RPBE//rev-vdW-DF2 gives the reaction Hf(CH3O)(MeCp)2(CH3)(NH3)* → Hf(CH3O)(MeCp)2(CH3)* + NH3* on Hf/N-terminated HfN(100) (remark: this method puts whole depositions too far uphill) a reaction energy E_rxn, non-interacting separate adsorbates of -0.89 eV.
RPBE//r²SCAN+rVV10 predicts that the etch step *NiBr + *Br → NiBr2(g) (the Ni is an adatom, and takes Br from the terrace) on NiAl(110) at a terrace Br density of 4.3 per nm² (0.92 nm² cell) (remark: not checked against measurements; a structure isn't fully relaxed) has a ΔE_rxn before desorption of the products of -0.01 eV.
rev-vdW-DF2 predicts that CH2C(O)CHC(CH2)O* → CH2C(O)CHC(CH)O* + H* on Rh(100) (remark: not checked against measurements) has a reaction energy E_rxn, non-interacting separate adsorbates of 0.24 eV.
rev-vdW-DF2 gives C–SiH3 bond scission in cyclo[CH(SiH3)CHCHCHCH]* giving (Cp)* + SiH3* on Mo/Si-terminated tetragonal MoSi2(110) (remark: not checked against measurements) a reaction energy E_rxn, non-interacting separate adsorbates of 0.28 eV.
r²SCAN+rVV10//rev-vdW-DF2 gives the reaction Zr(CH3)2(Cp)* → Zr(CH3)2* + (Cp)* on Al-terminated D023-ZrAl3(110) (remark: this method puts whole depositions too far uphill) a reaction energy E_rxn, non-interacting separate adsorbates of 0.69 eV.
HSE06-D3(BJ)//r²SCAN+rVV10 predicts that the reaction SiCl3* → SiCl2* + Cl* (further dissociation; following Si2Cl6 → SiCl3* + SiCl3*; the grafted Si is bonded to one O of the surface; SiCl3 = trichlorosilyl) on bare (-111) surface of monoclinic HfO2 (1.31 nm² cell) (remark: not checked against measurements) has a net energy change on reaction, ΔE of -0.04 eV and a ΔEr to the product at the lowest-energy site found of -0.35 eV.
PBE0-D3(BJ) on r²SCAN+rVV10 geometries gives the reaction Hf-O + NH3 → Hf-NH2 + H-O of one molecule with one Hf-O bond in amorphous La2Hf2O7 (at one typical bond) (remark: the same calculation in r2SCAN+rVV10 missed its lab check on reaction energies; a learned potential made the glass; the search is unsure in glasses with a metal; the attacked bond doesn't fully break) a reaction energy relative to the gas-phase molecule and the pristine glass (negative = exothermic) of 1.67 eV.
rev-vdW-DF2 predicts that the reaction PFO* → PF* + O* on Co(0001) (remark: not checked against measurements) has a reaction energy E_rxn, non-interacting separate adsorbates of -0.28 eV.
PBE0-D3(BJ) on r²SCAN+rVV10 geometries predicts that the reaction Te-O + HF → Te-F + H-O of one molecule with one Te-O bond in amorphous-phase TeO2 (at one 1.84 Å bond picked for a low transition state and for a low product, with the attacked Te bonded to 3 O, and the leaving O to 1 Te) (remark: the same calculation in r2SCAN+rVV10 missed its lab check on reaction energies; a learned potential made the glass; the molecule splits at another bond first; the attacked bond doesn't fully break) has a reaction energy relative to the gas-phase molecule and the pristine glass (negative = exothermic) of -1.10 eV.
optB88-vdW//rev-vdW-DF2 predicts that the fragmentation of adsorbed CCHCHCC into CHCC and CHC adspecies on Si-terminated Mo5Si3(110) (remark: not checked against measurements) has a reaction energy E_rxn, non-interacting separate adsorbates of 0.68 eV.
RPBE//rev-vdW-DF2 predicts that the reaction Ru(C2H5)Cp(CO)2* + H* → RuCp(CO)2* + C2H6* on Ru(10-11) (remark: this method puts whole depositions too far uphill) has a reaction energy E_rxn, non-interacting separate adsorbates of -1.37 eV.
r²SCAN+rVV10 gives the reaction CH3* + H* → CH4(g) (recombinative desorption) at two neighbouring top atoms (In-CH3 and In-H) on InN(0001) surface with spectator H adatoms away from the reaction site (H on three top atoms in four, 1.30 nm² cell) (remark: not checked against measurements) a ΔE_rxn (separated products) of 0.44 eV.
RPBE//rev-vdW-DF2 predicts that NHNH* → NHN* + H* on Ir(100) (remark: not checked against measurements) has a reaction energy E_rxn, non-interacting separate adsorbates of 0.12 eV.
optB88-vdW//rev-vdW-DF2 gives the reaction CHOH* → HCO* + H* on Si-terminated ZrSi2(021) (axes c < a < b) (remark: not checked against measurements) a reaction energy E_rxn, non-interacting separate adsorbates of -0.72 eV.
r²SCAN+rVV10 predicts that the reaction H2S(g) → SH* + H* (dissociative adsorption) at facing atoms of two dimer rows (bare Si and bare Si) on clean Si(001)-2×1 (2.36 nm² cell) (remark: not checked against measurements; a state with two lone dangling bonds may have a lower, spin-polarized form) has an E(product) − E(separated reactants) of -2.49 eV.
optB88-vdW//rev-vdW-DF2 predicts that cleavage of Si3H8* into SiH3SiH2SiH2* and H* on CsCl-structured RuSi(110) with Ru/Si termination and 14.4 preadsorbed Si per nm² (0.97 nm² cell) (remark: not checked against measurements; the surface itself rearranges) has a reaction energy E_rxn, non-interacting separate adsorbates of -0.59 eV.
HSE06-D3(BJ)//r²SCAN+rVV10 predicts that the reaction O-H* + O-Sn(iPr)(NMe2)2* → (O)2Sn(iPr)(NMe2)* + HNMe2 (later ligand exchange; following O-H* + Sn(iPr)(NMe2)3 → O-Sn(iPr)(NMe2)2* + HNMe2; the grafted Sn is bonded to one O of the surface) on OH-covered a-SiO2 with 4.1 OH sites per nm² (1.45 nm² cell) (remark: not checked against measurements; one patch of a glass that a learned potential made) has a ΔE_rxn,sep at the best site found of 0.41 eV.
r²SCAN+rVV10//rev-vdW-DF2 predicts that decomposition of adsorbed SiCl3OCH(CH3)2 to adsorbed CH3CH(CH3)O and adsorbed SiCl3 on Si/Ti-terminated Ti5Si3(0001) (remark: not checked against measurements; run without spin, with rev-vdW-DF2's change with spin added; the program warned about an electronic state) has a reaction energy E_rxn, non-interacting separate adsorbates of -2.16 eV.
optB88-vdW//rev-vdW-DF2 predicts that the reaction Al(iPr-amd)(C2H5)2* → Al(C2H5)2* + iPr-amd* on Al-terminated Ni2Al3(10-11) (iPr-amd: N,N'-diisopropylacetamidinate) (remark: this method puts whole depositions too far uphill) has a reaction energy E_rxn, non-interacting separate adsorbates of -0.30 eV.
optB88-vdW//rev-vdW-DF2 gives the reaction CH* → C* + H* on Sc/Si-terminated ScSi(010) (axes c < a < b) (remark: not checked against measurements) a reaction energy E_rxn, non-interacting separate adsorbates of 0.50 eV.
optB88-vdW//rev-vdW-DF2 gives the reaction Si3H8* → SiH3SiH2SiH2* + H* on Si-terminated IrSi(011) (axes b < a < c) precovered with 7.6 Si per nm² (1.57 nm² cell) (remark: not checked against measurements) a reaction energy E_rxn, non-interacting separate adsorbates of -1.02 eV.
RPBE//rev-vdW-DF2 gives the elementary step CH3CH2OH* → CH3CHOH* + H* on PF3-covered Mo(110) with 3.6 preadsorbed PF3 per nm² (1.12 nm² cell) (remark: not checked against measurements) a reaction energy E_rxn, non-interacting separate adsorbates of 0.28 eV.
rev-vdW-DF2 gives the reaction Al(N(CH3)2)2(Cp)* → Al(N(CH3)2)2* + (Cp)* on Al/Cu-terminated θ-CuAl2(101) (remark: this method puts whole depositions too far uphill; the surface itself rearranges) a reaction energy E_rxn, non-interacting separate adsorbates of 0.05 eV.
RPBE//r²SCAN+rVV10 predicts that the etch step (*Ge)(*GeH)2Ge(NH2) + HCl(g) → (*Ge)(*GeH)GeCl(NH2) + *GeH2 (HCl breaking the Ge-Ge chain bond) on H/Ge(110) at a coverage of one H on every top-layer Ge atom (1.36 nm² cell) (remark: not checked against measurements) has an energy change on forming the product from the separated reactants of 1.48 eV.
r²SCAN+rVV10//rev-vdW-DF2 predicts that the reaction Al(CH3)* → Al* + CH3* on Pt(111) (remark: this method puts whole depositions too far uphill) has a reaction energy E_rxn, non-interacting separate adsorbates of 0.56 eV.
RPBE//rev-vdW-DF2 predicts that AlH(CH3)2Cl* → AlH(CH3)2* + Cl*, Al/Cu-terminated η2-CuAl(001), axes b < c < a (remark: this method puts whole depositions too far uphill) has a reaction energy E_rxn, non-interacting separate adsorbates of 0.08 eV.
rev-vdW-DF2 gives the reaction Hf(CH3NCH2)(N(CH3)2)2(Cp)* → Hf(N(CH3)2)2(Cp)* + CH3NCH2* on Si-terminated HfSi(210) (axes b < c < a) (remark: this method puts whole depositions too far uphill) a reaction energy E_rxn, non-interacting separate adsorbates of -0.93 eV.
rev-vdW-DF2 gives the reaction NiCl2* + SiCl3* → NiCl* + SiCl4* on Ni/Si-terminated NiSi(010) (axes b < a < c) (remark: this method puts whole depositions too far uphill) a reaction energy E_rxn, non-interacting separate adsorbates of 0.74 eV.
PBE0-D3(BJ) on r²SCAN+rVV10 geometries gives the reaction Y-O + NH3 → Y-NH2 + H-O of one molecule with one Y-O bond in amorphous Y2Si2O7 (at one 2.26 Å bond picked for a low transition state and for a low product, with the attacked Y bonded to 8 O, and the leaving O to 1 Si and 2 Y at angles of 98° and 141° to the bond) (remark: the same calculation in r2SCAN+rVV10 missed its lab check on reaction energies; a learned potential made the glass; other bonds change too; the search is unsure in glasses with a metal; the attacked bond doesn't fully break) a reaction energy relative to the gas-phase molecule and the pristine glass (negative = exothermic) of -0.70 eV.
r²SCAN on r²SCAN+rVV10 geometries gives the reaction In-O + CH3OH → In-OCH3 + H-O of one molecule with one In-O bond in amorphous-phase In2O3 (at one 2.05 Å bond picked as typical, with the attacked In bonded to 6 O, and the leaving O to 3 In at angles of 102° and 130° to the bond) (remark: the same calculation in r2SCAN+rVV10 missed its lab check on reaction energies; a learned potential made the glass; other bonds change too; the search is unsure in glasses with a metal; the molecule falls apart with no barrier; the attacked bond doesn't fully break; includes a lasting rearrangement of the glass) a reaction energy relative to the gas-phase molecule and the pristine glass (negative = exothermic) of 3.58 eV.
RPBE//rev-vdW-DF2 predicts that the Mo3Si(110) surface reaction CH3C(CH2)(CH3)N* → CH3C(CH2)CH3* + N* (Si-terminated slab, 14.8 at./nm² of preadsorbed Si) (1.35 nm² cell) (remark: not checked against measurements; the surface itself rearranges; an adsorbed state may be short-lived; the layer rearranges into a higher form than its reference, and a lower one may exist; the layer rearranges into a lower form than its reference; the layer has a lower arrangement that the search missed) has a reaction energy E_rxn, non-interacting separate adsorbates of -0.36 eV.
RPBE//r²SCAN+rVV10 gives the etch step *AlH2 + *H → AlH3(g) (the Al is an adatom, and takes H from the terrace) on Al(111) with 8.2×10¹⁴ cm⁻² H adsorbed on the terrace (1.10 nm² cell) (remark: not checked against measurements; includes a rearrangement of the surface) a ΔE_rxn before desorption of the products of -0.29 eV and a product desorption energy of 0.34 eV.